Computed values

At the PBEsol+DMFT level, L12 NbRu<sub>3</sub> (Pm-3m) shows a theoretical VBM–CBM gap of 0.00 eV. When NbRu3 (phase not stated) is measured, the band gap is 0 eV (a metal, no gap). According to DFT-PBEsol, Li<sub>2</sub>SrGeS<sub>3</sub>Se (Cm) has a directional harmonic mean hole mass ⟨1/m<sub>h</sub>*⟩⁻¹ of 0.718 m_e.